First-principles data

HISS gives a regular Si-O bond near the interface of HfO2/nitrided SiO2 on Si(001) (1.4 Å into the amorphous SiO2 from interface 2, the first interface of SiO2 with HfO2, total charge 0, reaction: among the atoms of Si-O + a free H atom, a step that breaks Hf-O and Hf-O and forms Hf-O, Hf-O, Hf-O and O-H) (remark: one path at one site in one model; a more direct path may be much lower; the path may cross electronic states; may include a change elsewhere in the stack; not checked against measurements) an ETS relative to the isolated neutral site and a free H atom of 1.18 eV.